{"compound": "ordered SrMo0.5W0.5O4", "space_group": "I-4, No. 82", "method": "PBEsol", "hole effective mass mh* harmonically averaged over directions [m_e]": 2.427, "Hill-averaged shear modulus GH [GPa]": 32.97, "Young's modulus E in the Hill approximation [GPa]": 85.78, "max. Γ phonon freq. (computed cell) [cm^-1]": 913.5, "ΔE_mix vs. I41/a SrMoO4 and I41/a SrWO4 [meV per atom]": 0.171, "ν_VRH": 0.301}
{"compound": "wurtzite beryllium telluride", "space_group": "P63mc, No. 186", "method": "PBE+D3(BJ)", "hole effective mass mh* harmonically averaged over directions [m_e]": 0.350}